Simulation summary

Crystal & Space group & Functional & Theoretical E$_{g}$^dir [eV] \\
\hline
Tl$_{2}$PbBiIn$_{3}$S$_{8}$ & #12 & HSE06 & 0.49 \\